Formula & Symmetry & System & Functional & Remark & Result \\
\hline
cadmium(II) selenide (CdSe) & #216 & slip by 1/6[11-2] on (111), glide-type plane, not shuffle & HSE06 on r²SCAN geometries & not checked against measurements & unstable stacking fault energy (relaxed only along the normal) 559 mJ/m²; fault energy after the whole slip (relaxed only along the normal) 1.8 mJ/m² \\
RuGa & #221 & slip by 1/2[1-11] on (110) & r²SCAN & not checked against measurements; a lower, probably false magnetic state was set aside; this method probably overstates the magnetism & unstable stacking fault energy (relaxed only along the normal) 845 mJ/m²; fraction of the slip at the energy's maximum (relaxed only along the normal) 0.5; fault energy after the whole slip (relaxed only along the normal) 648 mJ/m² \\
BeTe & F-43m & slip by 1/6[11-2] on (111), in the glide set & r²SCAN & not checked against measurements & unstable stacking fault energy (relaxed only along the normal) 841 mJ/m²; fraction of the slip at the energy's maximum (relaxed only along the normal) 0.5; greatest restoring stress (relaxed only along the normal) 12.41 GPa; fault energy after the whole slip (relaxed only along the normal) 27.7 mJ/m² \\
GaP & F-43m & slip by 1/2[1-10] on (111), in the shuffle set, with 2×10²⁰ free holes per cm³ & LDA on r²SCAN geometries & not checked against measurements & unstable stacking fault energy (also relaxed sideways) 1309 mJ/m² \\
molybdenum (Mo) & #229 & slip by 1/2[1-11] on (110) & r²SCAN & not checked against measurements & unstable stacking fault energy (relaxed only along the normal) 1555 mJ/m²; fraction of the slip at the energy's maximum (relaxed only along the normal) 0.5; greatest restoring stress (relaxed only along the normal) 19.17 GPa \\
carborundum (SiC) & #216 & slip by 1/2[110] on (001), d = 1.09 Å between the atomic planes on either side of the cut & r²SCAN & not checked against measurements & unstable stacking fault energy (relaxed only along the normal) 7641 mJ/m²; fraction of the slip at the energy's maximum (relaxed only along the normal) 0.5; greatest restoring stress (relaxed only along the normal) 84.20 GPa \\
tungsten monocarbide (WC) & #187 & slip by [0001] on (01-10) & PBEsol on r²SCAN geometries & not checked against measurements & unstable stacking fault energy (relaxed only along the normal) 3088 mJ/m² \\
C & Fd-3m & slip by 1/6[11-2] on (111), in the glide set, with 10×10²⁰ free holes per cm³ & LDA on r²SCAN geometries & not checked against measurements & unstable stacking fault energy (relaxed only along the normal) 5252 mJ/m²; fault energy after the whole slip (relaxed only along the normal) 261 mJ/m² \\
scandium trialuminide (Al3Sc) & #221 & slip by 1/6[11-2] on (111), 2.34 Å between the planes across the cut, both in-plane directions elongated by 2% & RPBE on r²SCAN geometries & not checked against measurements & unstable stacking fault energy (relaxed only along the normal) 505 mJ/m²; fault energy after the whole slip (relaxed only along the normal) 466 mJ/m² \\
nickel monosilicide (NiSi) & #62 & slip by [010] on (101), glide-plane interlayer distance 1.36 Å, b the shortest and c the longest cell axis & PBEsol on r²SCAN geometries & not checked against measurements & unstable stacking fault energy (relaxed only along the normal) 1611 mJ/m² \\
zinc(II) sulfide (ZnS) & #216 & slip by 1/2[1-10] on (111), shuffle set, p = 10×10²⁰ cm⁻³ & HSE06 on r²SCAN geometries & not checked against measurements & unstable stacking fault energy (also relaxed sideways) 814 mJ/m² \\
GaN & P63mc & slip by 1/3[1-100] on (0001), in the glide set, with 2×10²⁰ free electrons per cm³ & PBEsol on r²SCAN geometries & not checked against measurements & unstable stacking fault energy (relaxed only along the normal) 1829 mJ/m²; fault energy after the whole slip (relaxed only along the normal) 40.4 mJ/m² \\
Sn & I41/amd & slip by 1/2[1-11] on (110) & r²SCAN & not checked against measurements & unstable stacking fault energy (relaxed only along the normal) 537 mJ/m²; fraction of the slip at the energy's maximum (relaxed only along the normal) 0.5; greatest restoring stress (relaxed only along the normal) 4.94 GPa \\
elemental silver (Ag) & #225 & slip by 1/6[11-2] on (111), 2% biaxial compressive strain in the plane & r²SCAN & not checked against measurements & unstable stacking fault energy (relaxed only along the normal) 91.3 mJ/m²; fraction of the slip at the energy's maximum (relaxed only along the normal) 0.52; greatest restoring stress (relaxed only along the normal) 1.68 GPa; fault energy after the whole slip (relaxed only along the normal) 16.2 mJ/m² \\
aluminium oxide (Al2O3) & #167 & slip by 1/3[11-20] on (0001), d = 0.48 Å between the atomic planes on either side of the cut & LDA on r²SCAN geometries & not checked against measurements & unstable stacking fault energy (relaxed only along the normal) 4336 mJ/m² \\
CoAl & Pm-3m & slip by 1/2[1-11] on (110), under 3% tensile strain along the plane's normal, counting the work against that constant stress & PBEsol on r²SCAN geometries & not checked against measurements & unstable stacking fault energy (also relaxed sideways) 1046 mJ/m² \\